Cd5S2Te3 in Imm2, (100) surface, 4.4 Å film by HISS → E_vac − E_CBM 3.23 eV